| Compound | System | Functional | Remark | Result |
|---|---|---|---|---|
| isolated Mg adatom at the B-type step (triangular microfacet) on Ag(111) | - | DFT (PBEsol) | - | adsorption energy difference between the foot of the step and the terrace (step minus terrace, negative if the step is favored) -0.557 eV |
| rhombohedral YOF | Crᵢ defect | r2SCAN with HSE06 band edges | a lower state may be missing; a charge may not be stable; a further charge may be stable; the carriers may be the host's own | highest stable charge state 5 e |
| alpha-Al₂O₃ | vanadium-on-Al substitution, charge +1, spin 1/2, about C1 symmetry, nucleus: Al with 6 O at 1.83 to 2.00 Å, 2.83 Å from the atom with the most spin | DD-PBE0 on HSE06 geometries | the sign means little, as η is near 1 | quadrupole coupling constant CQ(²⁷Al) -2.09 MHz |
| WOF₄* → WF₄* + O* on Si-terminated tetragonal WSi₂(112) with 14.5 preadsorbed Si atoms/nm² | 1.24 nm² cell | harmonic transition-state theory on r2SCAN+rVV10//rev-vdW-DF2 | the same calculation in rev-vdW-DF2 missed its lab check on clean surfaces' barriers; the search may have missed a lower arrangement of the layer; only an estimate, as no saddle converged; may be too fast, as any rise to the separated fragments isn't counted | log10 of the reaction probability per gas-surface collision at 300 °C -0.6 |
| wurtzite AlN | Ti_Al defect, charge -1, spin 1, about C3v symmetry, nucleus: Al with 4 N at 1.84 to 1.92 Å, 3.22 Å from the atom with the most spin, mean of 3 alike | r2SCAN on HSE06 geometries | - | quadrupole coupling constant CQ(²⁷Al) -5.12 MHz; net spin within the atom's Voronoi cell 0.012 electrons |
| gas-phase reaction of PtF₆ with CH₃C(O)OH to form Pt(CH₃C(O)O)F₅ by proton transfer and HF elimination | - | transition-state theory with Eckart tunneling on ωB97M-V//ωB97X-D3(BJ) | this method missed its lab check on rates; overstated, as the saddle lies below the reactants; strong spin-orbit coupling is left out | decadic logarithm of the fraction of reactive collisions in the infinite-pressure limit at 100 °C -0.5; decadic logarithm of the fraction of reactive collisions in the infinite-pressure limit at 200 °C -1.0; decadic logarithm of the fraction of reactive collisions in the infinite-pressure limit at 300 °C -1.3; decadic logarithm of the fraction of reactive collisions in the infinite-pressure limit at 400 °C -1.6 |
| gaseous GeMe(OMe)3 | name: trimethoxy(methyl)germane | binary-encounter-Bethe (BEB) theory on G0W0 levels//ωB97X-D3(BJ) | not checked against measurements | electron-impact TICS at 12 eV 0.459 Å²; electron-impact TICS at 15 eV 2.03 Å²; electron-impact TICS at 20 eV 6.39 Å²; electron-impact TICS at 30 eV 13.1 Å²; electron-impact TICS at 50 eV 19.0 Å²; electron-impact TICS at 70 eV 20.5 Å² |
| isolated slab with 6 metal-atom layers built from bulk P42/nmc Hf₀.₅Zr₀.₅O₂ in the (101) orientation | indexed on a 3.6 × 3.6 × 5.2 Å cell, Hf and Zr in alternate planes, bare, doped with 2 Nd for Hf and 1 O vacancy per 45 Å² cell, dopants in the outermost cation layer | r2SCAN+rVV10 | not checked against measurements; the doped film is only metastable; the k-mesh can miss a band edge; 4f levels left out | depth of the valence band maximum below the vacuum level of the face near the dopants 6.86 eV; VBM depth below the far-side vacuum level 7.15 eV; electron affinity of the surface near the dopants 2.48 eV; electron affinity (E_vac − EC), far face 2.77 eV; theoretical band gap (counting any surface states) 4.38 eV |